Calculated properties

Task: estimate the RPBE + defect scattering theory result for the C interstitial in PdSi [Pnma, orthorhombic] (remark: not checked against measurements).
Answer: Tr(Δρ_0)/(3c) (c → 0) 29.8 μΩ cm per at.%

Task: estimate the PBEsol ΔSCF on r²SCAN+rVV10 geometries result for a C atom (in a molecule with no bond to the surface; bonded to H and 2 C; one of 5 alike) of intact adsorbed aniline on amorphous SiO2 with 4.1 OH per nm² (coverage 0.69 per nm²) (remark: its lab check passed, but had no case like this; one small patch, and a learned potential made the glass; the surface is metastable, as it has a lower form).
Answer: C 1s XPS binding energy referred to the vacuum level of the surface before adsorption and calibrated to a single measured peak 289.99 eV

Q: What does r²SCAN give for an extra Cs atom in hydrogenated amorphous silicon carbonitride (SiCN:H) with 39% H (charge +1, Fermi level at mid-gap, mean over cells' lowest sites) (remark: not checked against measurements; the glass is a bond-switching model; the glass settled further in some cells)?
A: The E_sol vs. bulk Cs is -0.84 eV and the solution energy relative to a free cesium atom is -1.51 eV.

Q: What does LAK on r²SCAN geometries give for an H atom (neighbours Zn at 1.67 Å (which has 3 O), Zn at 1.77 Å (4 O); nearest O at 2.50 and 2.71 Å) at interstitial H (charge -1; as H on metal; nearest metals Zn at 1.7 Å, Zn at 1.8 Å, In at 2.6 Å, In at 2.9 Å and Ga at 3.0 Å) in In-Ga-Zn oxide (amorphous, 5:1:6 metal atomic ratio) (remark: such values missed their lab check, which had only other elements; a learned potential made the glass; usually not the lowest form at this charge)?
A: The ²H quadrupole coupling constant C_Q is 0.048 MHz and the quadrupolar asymmetry parameter η_Q is 0.61.

Q: What does r²SCAN give for a substitutional P impurity at the O site in InGaZnO4 [P2/m, monoclinic] (Ga and Zn ordered in rows, charge +1, on the O site with 2 Ga at 1.90 Å and 2 Zn at 1.99 to 2.34 Å, atom: O with 1 P at 1.71 Å and 1 In at 2.13 Å, 1.7 Å from the defect)?
A: The ground-state Bader charge of O is -1.40 e and the Δq_Bader(O) relative to the pristine bulk is -0.12 e.

Q: What does harmonic transition-state theory on RPBE//rev-vdW-DF2 give for the surface reaction Mo(NH2)Cl2(ads) → MoCl2(ads) + NH2(ads) on Mo/N-terminated β-Mo2N(001)?
A: The decadic logarithm of the forward rate coefficient in s⁻¹ at 200 °C is 6.0, the decadic logarithm of the forward rate coefficient in s⁻¹ at 300 °C is 7.2, the decadic logarithm of the forward rate coefficient in s⁻¹ at 400 °C is 8.1 and the log10 of the reverse rate constant in s⁻¹ at 300 °C, per site at unit coverages is 8.7.

Task: estimate the HSE result for near-interface N_O after H addition in a stack of amorphous Al2O3 on (001)-oriented bixbyite In2O3 (7.2 Å into the bixbyite In2O3 from interface 1) (remark: one site in one model; not checked against measurements).
Answer: reaction energy ΔE for passivation with a reservoir of H2 molecules and the Fermi level in the middle of the bixbyite In2O3 band gap (exothermic if ΔE < 0) -1.47 eV

Q: What does rev-vdW-DF2 give for Ta(CH3)Cl2 adsorbed on Si-terminated TaSi2(10-12) (remark: the surface itself rearranges)?
A: The Bader net charge Q_ads is -0.17 e, the change in work function due to adsorption of one adsorbate per 1.53 nm² is 0.07 eV and the highest unscaled harmonic adsorbate frequency ω_max is 3016 cm-1.

Q: What does r²SCAN+rVV10 give for TaF5 adsorbed on bare C54-TiSi2(001) (coverage 0.64 per nm², intact) (remark: the thin slab distorts; the surface is metastable, as it has a lower form; at best metastable, as a reacted form is lower in r2SCAN+rVV10)?
A: The sum of the net atomic Bader charges over the adsorbate is -0.99 e and the adsorbate-induced work function change is 1.12 eV.

Q: What does HSE06 on r²SCAN geometries give for β-phase Ga2O3 (C2/m) at a doping level of 1.6×10²¹ cm⁻³ (Cl substituting for 2.78% of the O atoms) (periodic array of neutral dopants, site beside 3 Ga (1 of them tetrahedral), at the undoped r2SCAN lattice, site symmetry m, no spin-orbit coupling) (remark: this method missed its lab check)?
A: The increase in the optical gap ΔE_g,opt (undoped host, rigid bands, equal electron density) is 1.395 eV, the m*_e,opt of the undoped host in the RBA at matched carrier density is 0.466 m_0 and the bare plasma frequency ω_p of the pristine host under rigid-band n-type doping to the same carrier density is 2.17 eV.

Q: What does r²SCAN give for LiNbO3 [R3c, rhombohedral] (LiNbO3-type structure, in compression along [0001], other stresses relaxed) (remark: past the first instability in r2SCAN)?
A: The compressive true stress σ_true at 18% compressive strain is 38.3 GPa, the compressive true stress σ_true at 20% compressive strain is 42.3 GPa, the compressive true stress σ_true at 22% compressive strain is 46.1 GPa, the compressive true stress σ_true at 24% compressive strain is 49.6 GPa, the compressive true stress σ_true at 26% compressive strain is 52.5 GPa and the compressive true stress σ_true at 26.5% compressive strain is 52.9 GPa.

Q: What does scalar-relativistic Hartree-Fock give for the boron–fluorine neutral-atom pair in isolation (lowest electronic state found, classical scattering by the repulsive part of the potential, by centre-of-mass energy) (remark: not checked against measurements)?
A: The MTCS at 100 eV is 1.16 Å², the MTCS at 300 eV is 0.624 Å², the MTCS at 1000 eV is 0.219 Å² and the MTCS at 3000 eV is 0.0710 Å².

Task: estimate the r²SCAN+rVV10//rev-vdW-DF2 result for the reaction CoCp(CO)2(g) + 2 Al(CH3)2Cl(g) + 3 H2(g) → CoAl(s) + Al(CH3)Cl2(g) + CH3CHCH2(g) + C2H4(g) + 2 CO(g) + 2 CH3(g) + CH4(g) (remark: this method missed its lab check, putting depositions too far uphill).
Answer: reaction energy (electronic) 2.33 eV, ΔG at 200 °C with each gas at 1 bar 1.02 eV, ΔG at 300 °C with each gas at 1 bar 0.71 eV and ΔG at 400 °C with each gas at 1 bar 0.41 eV

Q: What does RPBE//r²SCAN+rVV10 give for the reaction SiHCl3(g) → SiHCl2* + Cl* (dissociative adsorption) at the two atoms of one dimer (bare Si and bare Si) on Si(001)-2×1 with H background coverage around the reaction site and one C surface atom at the nearest like site not bonded to that site (2.36 nm² cell) (remark: not checked against measurements)?
A: The E_ads of the unreacted molecule (negative = bound) is 0.27 eV and the ΔE_rxn from the separated reactants to the product is -1.59 eV.

Q: What does optB88-vdW//rev-vdW-DF2 give for CH3CH(C)NCHCNCCH(ads) on Ni(111) (remark: the same calculation in rev-vdW-DF2 missed its lab check)?
A: The ΔE_f (vs. CH4(g), NH3(g), H2(g)) is 9.33 eV.

Task: estimate the r²SCAN+rVV10 result for a free-standing (112) slab of tetragonal (P42/nmc) ZrO2 with 8 cation layers (indexed on a 3.6 × 3.6 × 5.2 Å cell, with 1 HCl taken up on each face per 37 Å² cell) (remark: not checked against measurements; it may have no barrier to the lower form; sensitive to the arrangement of H; only metastable).
Answer: mean nearest-neighbor cation–anion distance in cation layer 7 from the face with higher E_vac 2.116 Å and mean nearest-neighbor cation–anion distance in cation layer 8 from the face with higher E_vac 2.129 Å